crystal & symmetry & method & shear modulus [GPa] & Young's modulus [GPa] & Poisson ratio & density [g/cm³] & hydrostatic bulk modulus [GPa] & universal anisotropy index & experiment \\
\hline
Ga3 Ru1 & #136 & r2SCAN & 71.0 & 178 & 0.26 & 7.34 & 121 & 0.38 & - \\
H1 Li1 O3 P1 Tl1 & #5 & r2SCAN+rVV10 & 11.2 & 29.8 & 0.34 & 5.12 & 27.8 & 0.87 & density 4.91 g/cm³ (monoclinic, single crystal) \\
Mn3 Ni1 & #194 & r2SCAN & 65.3 & 164 & 0.26 & 7.16 & 114 & 0.30 & - \\
Mg2 Pd6 Te1 & #189 & r2SCAN & 36.5 & 99.9 & 0.37 & 9.25 & 124 & 0.06 & - \\
high-pressure δ-divanadium pentoxide & - & r2SCAN & 64.7 & 167 & 0.29 & 4.23 & 123 & 0.91 & V2O5 (Pmmn): density 3.357 g/cm³, bulk modulus 50 GPa \\
Sc8Ge3Te4Se & R-3m & r2SCAN & 48.3 & 119 & 0.23 & 5.21 & 73.5 & 0.40 & - \\
C1 Ca1 Ge1 Ru2 & #63 & r2SCAN & 55.7 & 149 & 0.34 & 6.90 & 152 & 0.64 & - \\
C$_{10}$H$_{18}$N$_2$O$_8$Zn & #14 & r2SCAN+rVV10 & 9.7 & 25.1 & 0.29 & 1.70 & 19.0 & 0.93 & - \\
C6H8CoO4 & P2/c & r2SCAN+rVV10 & 7.4 & 19.7 & 0.34 & 1.96 & 19.3 & 11 & - \\
Ruddlesden-Popper Rb$_3$Cd$_2$Cl$_7$ & - & r2SCAN+rVV10 & 11.2 & 29.7 & 0.33 & 3.44 & 28.6 & 1.3 & - \\
Co6 Ge6 Mg1 & #191 & r2SCAN & 102 & 256 & 0.26 & 8.13 & 174 & 0.32 & - \\
Ba1 Co1 O8 V2 & #147 & r2SCAN+U & 37.9 & 89.1 & 0.18 & 4.35 & 45.4 & 0.43 & - \\
Hf3ZrBN3 & Pm-3m & r2SCAN & 175 & 425 & 0.21 & 11.5 & 246 & 0.06 & - \\
Ho2Si2O7 & P-1 & r2SCAN & 57.3 & 151 & 0.32 & 6.39 & 138 & 1.3 & density 6110 kg/m³ (293 K) \\
Ge4 Zr5 & #92 & r2SCAN & 77.8 & 195 & 0.25 & 7.13 & 132 & 0.08 & - \\
Cd1 Ga4 Sb4 Se1 & #160 & r2SCAN+rVV10 & 30.1 & 76.5 & 0.27 & 5.59 & 55.1 & 0.57 & - \\
SrPdGa2Si & Imm2 & r2SCAN & 39.4 & 102 & 0.29 & 6.20 & 80.5 & 0.10 & - \\
Ag2 Ba1 Bi1 Sb1 & #129 & r2SCAN+rVV10 & 22.0 & 58.3 & 0.33 & 8.19 & 56.0 & 0.12 & - \\
Ge2 Ho2 Rh1 & #12 & r2SCAN & 57.2 & 145 & 0.27 & 9.51 & 105 & 0.12 & - \\
C$_{12}$H$_{26}$Cl$_2$N$_2$O$_4$Pd & #2 & r2SCAN+rVV10 & 8.7 & 22.3 & 0.27 & 1.90 & 15.9 & 0.93 & - \\
Al1 Au6 Zr2 & #12 & r2SCAN & 38.0 & 105 & 0.38 & 14.1 & 151 & 4.0 & - \\
Cl5 Li1 Yb2 & #15 & r2SCAN & 17.6 & 46.1 & 0.31 & 5.05 & 39.5 & 0.40 & - \\
Ge1 La2 O2 S3 & #62 & r2SCAN & 41.3 & 104 & 0.26 & 5.03 & 72.8 & 0.15 & - \\
Cu1 In4 Sr1 & #63 & r2SCAN & 26.8 & 68.3 & 0.27 & 6.95 & 50.3 & 0.34 & - \\